compound  symmetry  case  theory  remark  result
Y2HfZrO7  Cm  -  DFT-r2SCAN  -  enthalpy of formation -3.69 eV/atom
ScBN2  P3m1  -  PET-OMat-S (machine-learned potential)  -  enthalpy of formation -0.76 eV/atom
Al5PAs2Sb2  Cm  -  DFT-PBE  without LO-TO splitting  highest Γ-point phonon frequency 398 cm⁻¹
V2TaNbO8  C222  (001) biaxial strain, ε = -4.5%  SevenNet-0 (machine-learned potential)  -  volume per atom 12.4 Å³/atom
Li5NCl2  R-3m  uniaxial strain ∥ [1-100]: -0.75%  DFT-r2SCAN  -  min. optical phonon freq. at Γ (imag. as negative) 104.9 cm⁻¹; orientationally averaged electronic relative permittivity ε_r,∞ 3.387; orientationally averaged refractive index in the long-wavelength limit 1.841
Ba3HfTi2O9  Amm2  -  DFT-r2SCAN  -  longest Ti–X distance (X = first-shell neighbor) 1.980 angstrom
Co2Pd2Si3Ge  Pm  -  MS2  -  D(E) averaged from about 0.2 eV below to about 0.2 eV above E_F 0.320 states/eV per atom
V2WMoS8  P-6m2  +1% uniaxial strain along [1-100]  PBE+D3(BJ)  -  mean transverse strain ε_trans -0.178 %
MgSc2NbO6  R32  -  DFT-PBEsol  -  volume per atom 11.7 Å³/atom
CdV2O6 (cadmium metavanadate)  C2/m  fixed ZnV2O6 cell  DFT-PBE  -  m_e* 5.65 m_e
Cu2PtNi  P3m1  -  PW91  doubtful: it includes the strain energy of another functional's geometry  enthalpy of formation 0.01 eV/atom
Ge3Si5  Cmm2  at 6 GPa  DFT-r2SCAN  -  min. optical phonon freq. at Γ (imag. as negative) 88.58 cm⁻¹
K3MnB2O6  Pnnm  -  PBE+U  -  highest spin moment of any atom 3.820 Bohr magnetons
ordered AlP0.4As0.6  R3m  -  HSE03  -  computed band gap E_g 1.85 eV
Cs5LiS3  P-62m  at 2 GPa  DFT-PBE  -  volume per atom 36.2 Å³/atom
WGeSi  Cm  -  SevenNet-0 (machine-learned potential)  -  enthalpy of formation -0.21 eV/atom